DFT results

DFT-r2SCAN run on Ge4Si5O18 [No. 15], (103) slab finished: surface energy per unit area = 1.02 J m⁻²
the Boltzmann equation for a metal (on r2SCAN's electron-phonon coupling, with PBEsol's spin-orbit correction) run on Ti4RuOs3 [No. 166] finished: electronic mean free path ℓ at room temperature from r²SCAN, with any spin–orbit coupling correction included = 46.9 nm, phonon-limited electrical resistivity at room temperature (r2SCAN, including any spin-orbit correction) = 6.30 μΩ-cm, ρ(300 K) for 8 nm × 8 nm wire (r2SCAN, SOC-corrected where applicable) = 35.6 μΩ-cm, Drude scattering time τ at room temperature = 62.5 fs, ratio of worst-direction to best-direction resistivity in r2SCAN, after any SOC correction = 1.00, phonon-limited resistivity at room temperature along the most conductive direction (r2SCAN, with any spin-orbit correction) = 6.28 μΩ-cm
Eliashberg theory (on r2SCAN's linear response, with PBEsol's spin-orbit correction) run on Nb9AuIn [I4mm], spin-orbit: if heavy finished: intrinsic coherence length ξ0 = 42 nm, relative spread of the superconducting gap over the Fermi surface (r2SCAN, with any SOC correction) = 39 %, λ⟨ω²⟩ (r2SCAN, with any SOC correction) = 234 meV²
r2SCAN+rVV10 run on PtHfS4 [No. 166] finished: V/N = 21.2 Å^3/atom